DFT results

* Sr3GeN3 [R-3]: r²SCAN+SOC (remark: The undoped crystal's own electrons and holes change the coefficient by 10 μV/K or more up to 10¹⁹ per cm³ at 600 K and up to 10²⁰ at 900 K, and the second set's often at heavier doping and lower temperature too. Those values, of which some even have their sign reversed, hang on the gap, and on giving electrons and holes the same relaxation time. r2SCAN usually makes a gap too narrow. HSE06 gives these bands a gap of 0.79 eV) undoped conductivity over relaxation time (300 K) 0.00070 ×10¹⁸ per Ω m s, undoped conductivity over relaxation time (600 K) 0.12 ×10¹⁸ per Ω m s, undoped conductivity over relaxation time (900 K) 0.77 ×10¹⁸ per Ω m s
* Zn2OS [I-42d]: r²SCAN+SOC undoped conductivity over relaxation time (900 K) 0.00017 ×10¹⁸ per Ω m s
* Bi2OS2 [P4/nmm]: HSE06+SOC undoped conductivity over relaxation time (300 K) 4.2e-05 ×10¹⁸ per Ω m s, undoped conductivity over relaxation time (600 K) 0.040 ×10¹⁸ per Ω m s, undoped conductivity over relaxation time (900 K) 0.45 ×10¹⁸ per Ω m s
* ordered Ge0.4375Si0.5625 [Pm]: r²SCAN+SOC (remark: The undoped crystal's own electrons and holes change the coefficient by 10 μV/K or more up to 10¹⁸ per cm³ at 600 K and up to 10¹⁹ at 900 K, and the second set's often at heavier doping and lower temperature too. Those values hang on the gap, and on giving electrons and holes the same relaxation time. r2SCAN usually makes a gap too narrow. HSE06 gives these bands a gap of 0.95 eV) undoped conductivity over relaxation time (best conducting, 300 K) 1.5e-05 ×10¹⁸ per Ω m s, undoped conductivity over relaxation time (best conducting, 600 K) 0.019 ×10¹⁸ per Ω m s, undoped conductivity over relaxation time (best conducting, 900 K) 0.29 ×10¹⁸ per Ω m s, undoped conductivity over relaxation time (second, 300 K) 1.2e-05 ×10¹⁸ per Ω m s, undoped conductivity over relaxation time (second, 600 K) 0.017 ×10¹⁸ per Ω m s, undoped conductivity over relaxation time (second, 900 K) 0.25 ×10¹⁸ per Ω m s
* orthorhombic BaZn2As2: r²SCAN+SOC (remark: The undoped crystal's own electrons and holes change the coefficient by 10 μV/K or more up to 10¹⁸ per cm³ at 600 K and up to 10¹⁹ at 900 K, and the second set's often at heavier doping and lower temperature too. Those values, of which some even have their sign reversed, hang on the gap, and on giving electrons and holes the same relaxation time. r2SCAN usually makes a gap too narrow. HSE06 gives these bands a gap of 0.72 eV) undoped conductivity over relaxation time (a, 300 K) 0.00012 ×10¹⁸ per Ω m s, undoped conductivity over relaxation time (a, 600 K) 0.028 ×10¹⁸ per Ω m s, undoped conductivity over relaxation time (a, 900 K) 0.22 ×10¹⁸ per Ω m s, undoped conductivity over relaxation time (b, 300 K) 0.00015 ×10¹⁸ per Ω m s, undoped conductivity over relaxation time (b, 600 K) 0.050 ×10¹⁸ per Ω m s, undoped conductivity over relaxation time (b, 900 K) 0.48 ×10¹⁸ per Ω m s
* ordered CdSn0.5Ge0.5P2 [I-4]: HSE06+SOC undoped conductivity over relaxation time (900 K) 0.00058 ×10¹⁸ per Ω m s
* ordered CdTe0.25Se0.25S0.5 [I-42m]: HSE06+SOC undoped conductivity over relaxation time (900 K) 0.00055 ×10¹⁸ per Ω m s
* CoSc7Br12 [R-3]: HSE06+SOC (remark: The electrons are so heavy that they may hop rather than move in bands, which the calculation assumes) undoped conductivity over relaxation time (300 K) 3.4e-05 ×10¹⁸ per Ω m s, undoped conductivity over relaxation time (600 K) 0.025 ×10¹⁸ per Ω m s, undoped conductivity over relaxation time (900 K) 0.22 ×10¹⁸ per Ω m s
* ordered Hg0.5Cd0.5Te [R3m]: HSE06+SOC undoped conductivity over relaxation time (a, 300 K) 0.0022 ×10¹⁸ per Ω m s, undoped conductivity over relaxation time (a, 600 K) 0.12 ×10¹⁸ per Ω m s, undoped conductivity over relaxation time (a, 900 K) 0.56 ×10¹⁸ per Ω m s, undoped conductivity over relaxation time (c, 300 K) 0.0018 ×10¹⁸ per Ω m s, undoped conductivity over relaxation time (c, 600 K) 0.10 ×10¹⁸ per Ω m s, undoped conductivity over relaxation time (c, 900 K) 0.46 ×10¹⁸ per Ω m s
* CuCd2InS4 [I-42m]: HSE06+SOC undoped conductivity over relaxation time (900 K) 0.00089 ×10¹⁸ per Ω m s
* K2Mg5Sn3 [I4/mmm]: HSE06+SOC undoped conductivity over relaxation time (300 K) 19 ×10¹⁸ per Ω m s, undoped conductivity over relaxation time (600 K) 27 ×10¹⁸ per Ω m s, undoped conductivity over relaxation time (900 K) 37 ×10¹⁸ per Ω m s
* Mg2Ga2Se5 [P-3m1]: r²SCAN+SOC (remark: The undoped crystal's own electrons and holes change the coefficient by 10 μV/K or more up to 10¹⁸ per cm³ at 900 K, and the second set's often at heavier doping and lower temperature too. Those values hang on the gap, and on giving electrons and holes the same relaxation time. r2SCAN usually makes a gap too narrow. HSE06 gives these bands a gap of 1.24 eV) undoped conductivity over relaxation time (600 K) 0.0013 ×10¹⁸ per Ω m s, undoped conductivity over relaxation time (900 K) 0.034 ×10¹⁸ per Ω m s
* BiTeS [C2/m]: HSE06+SOC undoped conductivity over relaxation time (third, 300 K) 1.3 ×10¹⁸ per Ω m s, undoped conductivity over relaxation time (third, 600 K) 1.9 ×10¹⁸ per Ω m s, undoped conductivity over relaxation time (third, 900 K) 2.6 ×10¹⁸ per Ω m s
* Y2MgGe2 [P4/mbm]: HSE06+SOC undoped conductivity over relaxation time (300 K) 160 ×10¹⁸ per Ω m s, undoped conductivity over relaxation time (600 K) 160 ×10¹⁸ per Ω m s, undoped conductivity over relaxation time (900 K) 160 ×10¹⁸ per Ω m s
* InSb3S6 [P21/m]: HSE06+SOC undoped conductivity over relaxation time (900 K) 0.00029 ×10¹⁸ per Ω m s
* SnGe7Te8 [R3m]: r²SCAN+SOC (remark: The undoped crystal's own electrons and holes change the coefficient by 10 μV/K or more up to 10¹⁸ per cm³ at 600 K and up to 10¹⁹ at 900 K, and the second set's often at heavier doping and lower temperature too. Those values hang on the gap, and on giving electrons and holes the same relaxation time. r2SCAN usually makes a gap too narrow. HSE06 gives these bands a gap of 0.53 eV) undoped conductivity over relaxation time (a, 300 K) 0.0010 ×10¹⁸ per Ω m s, undoped conductivity over relaxation time (a, 600 K) 0.17 ×10¹⁸ per Ω m s, undoped conductivity over relaxation time (a, 900 K) 1.4 ×10¹⁸ per Ω m s, undoped conductivity over relaxation time (c, 300 K) 0.0021 ×10¹⁸ per Ω m s, undoped conductivity over relaxation time (c, 600 K) 0.23 ×10¹⁸ per Ω m s, undoped conductivity over relaxation time (c, 900 K) 1.4 ×10¹⁸ per Ω m s